Nb6RhPd (Pm-3, no. 200), (110) surface plane / DFT-r2SCAN / γ_surf 2.7 J m⁻²
Pt5PbSi (P4/mmm, no. 123) / DFT-r2SCAN / shear modulus μ 58 GPa / E-modulus 159 GPa
Sc2Cl3 (C2/m, no. 12) / DFT-HSE06 / calculated band gap Eg 1.1 eV
La4Ti5Si4O22 (C2/m) / DFT-r2SCAN (remark: the magnetic order is undecided) / net magnetic moment μ 0.0 μB per atom
SrNi2Sb2 (I4/mmm, no. 139) / DFT-r2SCAN / volume per atom 21 A^3/atom
half-Heusler NiZnSb, S interstitial (S_i) / DFT-r2SCAN / relaxation volume of one S interstitial 31.8 Å3 / change in total magnetic moment of the cell on adding one S atom 0.00 μ_B
Nd4Pt3Ga16 (P4/mmm, no. 123) / DFT-r2SCAN / formation energy from the elements -0.7 eV atom⁻¹
Ti4O (R-3, no. 148) / DFT-r2SCAN / shear modulus μ 71 GPa / E-modulus 185 GPa
monoclinic InNbO4 / HSEsol / formation energy from the elements -2.4 eV atom⁻¹
V2C (P-3m1, no. 164) / r2SCAN+rVV10 / shear modulus μ 99 GPa / E-modulus 261 GPa
TaMo2B2 (Cmmm, no. 65) / DFT-r2SCAN / formation energy from the elements -0.6 eV atom⁻¹
Y3GaSi3 (Cmcm, no. 63) / DFT-r2SCAN / volume per atom 21 A^3/atom